When ordered Sn0.5Si0.5O2 (space group F-43m, #216) is calculated with DFT (PBE), the volume is 22.9 Å³/atom.

When CsFe2SiAs (space group I4mm, #107) (ε_biax = +1.5% in the (001) plane) is calculated with DFT (PBEsol), the volume is 21.1 Å³/atom.

When Zr4CN3 (space group Cmmm, #65) (ε_[001] = -2%, uniaxial) is calculated with PET-OMAD-S (machine-learned potential), the volume is 11.9 Å³/atom.

We ran DFT (PBE) on Ir11Ni2Zn4C6 (space group Pmmm, #47) and found that its volume is 12.2 Å³/atom.

We ran PET-OMat-S (machine-learned potential) on Al4HfZrC5 (space group R3m) (+1.2% biaxial strain in the (0001) plane) and found that its volume is 12.2 Å³/atom.

When VMoN2 (space group P-3m1) (+1% uniaxial strain along [0001]) is calculated with DFT (PBEsol), the volume is 9.2 Å³/atom.

We ran DFT (PBEsol) on Sr2ZrSnO6 (space group P4/m, #83) (ε_biax = -0.5% in the (110) plane) and found that its volume is 13.5 Å³/atom.

We ran DFT (PBE) on Cs2AuMnCl6 (space group P-3m1, #164) (at 4 GPa) and found that its volume is 25.2 Å³/atom.

When La2MnAlO6 (space group P4/mmm, #123) (at 5 GPa) is calculated with DFT (PBE), the volume is 11.2 Å³/atom.

We ran DFT (PBEsol) on RuFeTe4 (space group P2/m, #10) (ε_[010] = +2%, uniaxial) and found that its volume is 21.7 Å³/atom.

When CoInFeO4 (space group Imma, #74) is calculated with PBE+U, the volume is 12.1 Å³/atom.

When MgZnSe2 (space group P3m1) is calculated with DFT (PBEsol), the volume is 24.2 Å³/atom.